Calculations on Sn4SSe2Te in #123 with GGA-PBEsol yield a shear modulus (Hill average) of 27.91 GPa, a Young's modulus (Hill average) of 71.41 GPa, an elastic constant C11 of 89.31 GPa, an elastic constant C12 of 60.43 GPa, an elastic constant C13 of 10.50 GPa and an elastic constant C33 of 144.5 GPa. Calculations on As2WTe3 in #164 with MS0 (remark: doubtful: it includes the strain energy of another functional's geometry) yield a formation energy of 0.37 eV per atom. With HLE17, we obtain for Ba2PrRuO6 in #123 (ε_[100] = +1.5%, uniaxial) a theoretical band gap of 0.00 eV. Calculations on beta-lead monoxide in #57 with r²SCAN yield a median energy of the optical transitions of 5.210 eV. With PET-MAD-S 1.6 (machine-learned potential), we obtain for ordered GeS0.75Te0.25 in #38 a formation energy of -0.11 eV per atom. With PET-OMat-S (machine-learned potential), we obtain for MgTi2Pt4Zn in #166 a volume of 15.6 Å³ per atom. With GGA-PBEsol, we obtain for Co5NiCu in I4mm a formation energy of 0.06 eV per atom. Calculations on La3RuSn in Pm-3m with vdW-DF-cx yield a formation energy of -0.41 eV per atom. With r2SCANh, we obtain for HfSnPt2S8 in #10 a theoretical smallest direct gap of 1.716 eV. Calculations on SrBi2O6 in #162 (+3% uniaxial deformation along [11-20], cell otherwise fixed) with PBEsol+D3(BJ) yield a theoretical band gap of 1.02 eV. When unstrained SrBi2O6 (P-31m) is measured, the optical gap is 2.0 eV (diffuse reflectance). With HISS, we obtain for Pd2Pt3Ni2 in I4mm a theoretical band gap of 0.00 eV. Calculations on CdHg3S3Se in #160 with SevenNet-0 (machine-learned potential) yield a volume of 22.3 Å³ per atom.